First-principles data

compound, symmetry, theory, result
orthorhombic V₁₂RhPt₃, "Pmmm, no. 47", r²SCAN, shortest V–V bond length 2.36 Å; V–Rh nearest-neighbor distance 2.65 Å; V–Pt nearest-neighbor distance 2.67 Å
tetragonal Ba₂Pd₇ZnP₃, "I4̄m2, no. 119", r²SCAN, Pd–P nearest-neighbor distance 2.43 Å; shortest Pd–Pd bond length 2.71 Å; Pd–Zn nearest-neighbor distance 2.71 Å; Ba–P nearest-neighbor distance 3.18 Å
tetragonal ZrFe₅Si₃, "P4/mmm, no. 123", r²SCAN, shortest Si–Si bond length 2.33 Å; Fe–Si nearest-neighbor distance 2.35 Å; shortest Fe–Fe bond length 2.52 Å; Zr–Si nearest-neighbor distance 2.84 Å
C4H2BrIN2, Pnma, r2SCAN+rVV10, C–H nearest-neighbor distance 1.08 Å; C–N nearest-neighbor distance 1.32 Å; shortest C–C bond length 1.39 Å; C–Br nearest-neighbor distance 1.88 Å; C–I nearest-neighbor distance 2.11 Å
trigonal KLiICl, "P3m1, no. 156", r2SCAN+rVV10, Li–Cl nearest-neighbor distance 2.24 Å; Li–I nearest-neighbor distance 2.87 Å; K–Cl nearest-neighbor distance 2.99 Å
monoclinic MnNiSi₂, "P2₁, no. 4", r²SCAN, Mn–Si nearest-neighbor distance 2.32 Å; Ni–Si nearest-neighbor distance 2.32 Å
Sr3Mn2RhO9, P-3m1, r2SCAN+U, Mn–O nearest-neighbor distance 1.91 Å; Rh–O nearest-neighbor distance 1.97 Å; Sr–O nearest-neighbor distance 2.72 Å
hexagonal Y₂MnRu₃, "P6₃/mmc, no. 194", r²SCAN, shortest Ru–Ru bond length 2.61 Å; Mn–Ru nearest-neighbor distance 2.67 Å; Y–Ru nearest-neighbor distance 3.11 Å
V3Mo5, P4/mmm, r²SCAN, V–Mo nearest-neighbor distance 2.65 Å
monoclinic CaAgCoCl₅, "C2/c, no. 15", r2SCAN+U+rVV10, Co–Cl nearest-neighbor distance 2.26 Å; Ag–Cl nearest-neighbor distance 2.57 Å; Ca–Cl nearest-neighbor distance 2.68 Å
CsIrF6, P-1, r²SCAN, Ir–F nearest-neighbor distance 1.88 Å; Cs–F nearest-neighbor distance 3.08 Å
rhombohedral La₇OsCl₁₂, "R3̄, no. 148", r2SCAN+rVV10, La–Os nearest-neighbor distance 2.81 Å; La–Cl nearest-neighbor distance 2.88 Å
monoclinic RuAsTe, "P2₁, no. 4", r²SCAN, Ru–As nearest-neighbor distance 2.43 Å; Ru–Te nearest-neighbor distance 2.57 Å
C7H8ClN3O4S2, P21, r2SCAN+rVV10, H–N nearest-neighbor distance 1.01 Å; C–H nearest-neighbor distance 1.08 Å; C–N nearest-neighbor distance 1.34 Å; shortest C–C bond length 1.37 Å; O–S nearest-neighbor distance 1.43 Å; C–Cl nearest-neighbor distance 1.73 Å
cubic Rb₂NaPBr₆, "Fm3̄m, no. 225", r2SCAN+rVV10, P–Br nearest-neighbor distance 2.56 Å; Na–Br nearest-neighbor distance 2.82 Å; Rb–Br nearest-neighbor distance 3.81 Å
orthorhombic NaYbSiO₄, "Pnma, no. 62", r²SCAN, Si–O nearest-neighbor distance 1.61 Å; Yb–O nearest-neighbor distance 2.17 Å; Na–O nearest-neighbor distance 2.37 Å